Simulation summary

1. 4H polytype of SiC containing 10^19.1 B dopant atoms/cm³ after growth at 1550 °C in a 10^−1 bar hydrogen ambient with anion share 1: r²SCAN (remark: hydrogen from H2 or its compound with the anion, whichever gives it the lower chemical potential) log10 of the holes per cm³ 18.30, log10 of the solubility per cm³ 18.88, supersaturation 0.152 eV